First-principles data

We ran GGA-PBE on the (110) surface of L10 NiPt (P4/mmm) (5.8 Å film) and found that its density of electronic states g(E) within roughly 0.2 eV on either side of the Fermi level is 1.689 states/eV per atom, its spin polarization around the Fermi energy is -47.32 % and its largest atomic spin magnetic moment is 0.846 μB. When Zn$_{3}$Li (P6$_{3}$/mmc) is calculated with PBEsol+D3(BJ), the density of electronic states g(E) within roughly 0.2 eV on either side of the Fermi level is 0.246 states/eV per atom.